Calculated properties

1. surface reaction CH3C(CH2)C(C)CH2* + O* ⟶ CH2C(C)C(CH2)CH2* + OH* on the Ru(10-15) slab: RPBE//rev-vdW-DF2 (remark: not checked against measurements) reaction energy (each species adsorbed separately) 0.42 eV
2. surface reaction MoOCl3(ads) + Si(CH3)3(ads) → MoOCl2(ads) + SiCl(CH3)3(ads) on Mo(110): rev-vdW-DF2 (remark: this method puts whole depositions too far uphill) reaction energy (each species adsorbed separately) 1.27 eV